First-principles data

| compound | symmetry | functional | bulk modulus [GPa] |
|---|---|---|---|
| PtPd₆Cu | Fm-3m, cubic | HSE06 | 183 |
| MgCd₂ZnTe₄ | R3m, rhombohedral | PBEsol | 41 |
| Co₄NiPtGa₆ | I4/mmm, tetragonal | PBEsol | 195 |
| KLiZrF6 | P312 | LDA | 34 |
| Mg₂Sc₂Rh₃ | R-3m, rhombohedral | PBEsol | 101 |
| Ca2Mg4Te5S | C2/m | r2SCAN | 48 |
| ZrNbVN₃ | P6₃22, hexagonal | PBEsol | 290 |
| CdY₂Ag | P4/mmm, tetragonal | PET-MAD-S 1.6 (machine-learned potential) | 64 |